Calculated properties

gamma-TaON by r2SCAN meta-GGA => rate of change of the band gap with pressure 7.4 meV/GPa, calculated ∂Eg/∂(ln V) -1.78 eV, bulk modulus 240 GPa
SrZn2(AsO4)2 [P21/c] by r2SCAN meta-GGA => rate of change of the band gap with pressure 29.0 meV/GPa, calculated ∂Eg/∂(ln V) -1.78 eV, calculated direct band gap deformation potential ∂Eg,dir/∂ln V -1.78 eV, bulk modulus 61.6 GPa
K4SnTe2Se2 [Pnma] by r2SCAN+rVV10 => rate of change of the band gap with pressure -37.8 meV/GPa, calculated ∂Eg/∂(ln V) 0.55 eV, calculated direct band gap deformation potential ∂Eg,dir/∂ln V 0.55 eV, bulk modulus 14.5 GPa
AgVTeO5 [P21/c] by r2SCAN meta-GGA => rate of change of the band gap with pressure -39.4 meV/GPa, calculated ∂Eg/∂(ln V) 1.64 eV, calculated direct band gap deformation potential ∂Eg,dir/∂ln V 1.31 eV, bulk modulus 41.7 GPa
SrCaZnSbAs [Cmc21] by r2SCAN+rVV10 => rate of change of the band gap with pressure 44.6 meV/GPa, calculated ∂Eg/∂(ln V) -2.04 eV, calculated direct band gap deformation potential ∂Eg,dir/∂ln V -2.04 eV, bulk modulus 45.6 GPa
C3H18N3Na3O9S3 [R-3] by r2SCAN+rVV10 => rate of change of the band gap with pressure -32.5 meV/GPa, calculated ∂Eg/∂(ln V) 0.81 eV, calculated direct band gap deformation potential ∂Eg,dir/∂ln V 0.46 eV, bulk modulus 24.8 GPa
Ca2GeS4 [Ama2] by r2SCAN meta-GGA => rate of change of the band gap with pressure -15.9 meV/GPa, calculated ∂Eg/∂(ln V) 0.63 eV, calculated direct band gap deformation potential ∂Eg,dir/∂ln V 0.63 eV, bulk modulus 39.9 GPa
ZrGe2O6 [C2/c] by r2SCAN meta-GGA => rate of change of the band gap with pressure 37.3 meV/GPa, calculated ∂Eg/∂(ln V) -3.18 eV, calculated direct band gap deformation potential ∂Eg,dir/∂ln V -4.15 eV, bulk modulus 85.1 GPa